Simulation summary

According to HSE06@PBE, the hexagonal Mg2PCl(11-20) surface (P-6m2) (t_film = 6.7 Å) has a computed VBM–CBM gap of 2.40 eV.

At the HSEsol level, the (110) surface of MgO (Fm-3m) (11.9 Å film) shows a computed VBM–CBM gap of 3.54 eV. Experiment gives bulk MgO (magnesia, Fm-3m) a band gap of 7.8 eV.

At the DFT (LDA) level, SnGe3 (Cm) shows a computed VBM–CBM gap of 0.00 eV.

According to HSEsol, rocksalt SnTe (Fm-3m) has a computed VBM–CBM gap of 0.22 eV. In experiments on it, the band gap is 0.18 eV (NaCl type, at L).